Calculated properties

Compound	Space group	Case	Theory	Remark	Result
KSe	P-62m	lattice fixed to that of KTe	DFT-PBEsol	doubtful	mean electronic dielectric constant ε∞ 3.289; zero-frequency electronic refractive index (directional average) 1.813
ordered MgSn0.5Si0.5N2	I-4	-	HSE06@PBE	-	theoretical Eg 3.38 eV
Au3INTl	P3m1	-	PET-OMAD-S (machine-learned potential)	-	lowest optical phonon frequency at Γ (imaginary shown as negative) 23.92 cm⁻¹
C2SiTi	P3m1	ordered P3m1 structure with 25% unlike-atom pairs	DFT-PBE	-	average volume per atom 11.8 Å³ per atom